DFT results

[r2SCAN] cubic BAs, point defect Ba(B): dNN(Ba–As) at q = +1 = 2.57 Å, displacement of Ba from the lattice site in charge state +1 = 0.90 Å, dNN(Ba–As) at q = 0 = 2.61 Å, displacement of Ba from the lattice site in charge state 0 = 0.92 Å, dNN(Ba–As) at q = -1 = 2.67 Å, displacement of Ba from the lattice site in charge state -1 = 0.91 Å